DFT results

Sc₈BiSbTe₆ (Fmm2), ε_[010] = +2%, uniaxial by r2SCAN → cell volume per atom 26.2 Å3/atom
Cs2SO3 (P-3m1) by PET-OMAD-S (machine-learned potential) → lowest ω_opt(Γ) (< 0 if imaginary) 28.68 cm^-1
SrCaIrGaO₆ (Cm), ε_[001] = -1%, uniaxial by PBEsol (remark: doubtful: two programs disagree under PBEsol) → N(E) within ~0.2 eV of EF 0.524 states/eV per atom, spin polarization near EF -33.36 %
HgCd3S2Se2 (R3m) by PET-OMat-S (machine-learned potential) → C44 14.05 GPa, Hill-averaged Poisson ratio 0.348, polycrystalline P-wave velocity 3.513 km/s, speed of sound (shear waves, polycrystal) 1.695 km/s, Debye temperature derived from elastic moduli 186.4 K
Y₂Pd₆Al (C2/m) by MACE-MPA-0 (machine-learned potential) → G_Hill 26.57 GPa, Hill-averaged Young's modulus 73.69 GPa, Hill-averaged Poisson ratio 0.387, polycrystalline P-wave velocity 4.119 km/s, speed of sound (shear waves, polycrystal) 1.768 km/s, Debye temperature derived from elastic moduli 225.7 K
La₂MoO₆ (I4̄2m) by HSE06 → photon energy at which the absorption coefficient reaches 10 μm⁻¹ 5.504 eV, reflectance R at λ = 589 nm 11.51 %, n(589 nm) 2.027, 589 nm extinction coefficient 0.000, n(193 nm) 1.978, 193 nm extinction coefficient 0.755
dizirconium silicide (I4/mmm) by WC (remark: doubtful: it includes the strain energy of another functional's geometry) → total-energy difference E − E_I4/mcm 81.71 meV/atom
HfCrAl₆ (P4/mmm) by PET-OMat-S (machine-learned potential) → E_f -0.25 eV per atom